formula; system; theory; remark; height above the adsorbate-free surface's top heavy atom [Å]
pristine (101) facet of anatase TiO2; "C atom (bonded to N and 2 C; C-N 1.35 Å, C-C 1.40 to 1.41 Å) of intact adsorbed benzotriazole, adsorbate coverage of 0.86 per nm²"; r2SCAN+rVV10; -; 2.9
clean monoclinic HfO2(-111) surface; "F atom (bonded to 2 Hf of the surface; F-surface Hf 2.04 to 2.53 Å) of the adsorbed product of the step WF5* → WF4* + F* (earlier: WF6 dissociates at its bond to F), adsorbate coverage of 0.76 per nm²"; r2SCAN+rVV10; the product may have lower forms; 0.2
pristine Cu(111); "N atom (bonded to 2 C and Zr; N-C 1.45 to 1.46 Å, N-Zr 2.08 Å) of intact adsorbed Zr(NEtMe)4, adsorbate coverage of 0.67 per nm²"; r2SCAN+rVV10; -; 5.0
OH/H-terminated Si(100)-(2×1) (one of each per dimer, all OH on the same side of the dimer row); "C atom (in a molecule with no bond to the surface; bonded to N and 2 C; C-N 1.37 Å, C-C 1.40 to 1.41 Å) of intact adsorbed benzotriazole, adsorbate coverage of 0.85 per nm²"; r2SCAN+rVV10; the surface is metastable, as it has a lower form; 2.2
hydroxylated monoclinic ZrO2(-111), with 4.5 bridging OH per nm²; "N atom (in C12H29N3Ta; bonded to 2 C and Ta; N-C 1.47 to 1.48 Å, N-Ta 2.03 Å) of the adsorbed product of the step O-H* + Ta(NtBu)(NEt2)3 → O-Ta(NtBu)(NEt2)2* + HNEt2, coverage 0.75 per nm²"; r2SCAN+rVV10; the product may have lower forms; 1.5